Calculated properties

[HSE06] BaSrTe2O6 (R-3): effective mass of electrons = 2.72 m_0
[PBEsol] Cs3LaY2S6 (Cm) (remark: doubtful): effective mass of electrons = 0.58 m_0
[r²SCAN+D4] Ba2La4SO7 (R3m): effective mass of electrons = 0.99 m_0
[PBEsol] CaMg2As2O8 (P-3): effective mass of electrons = 0.47 m_0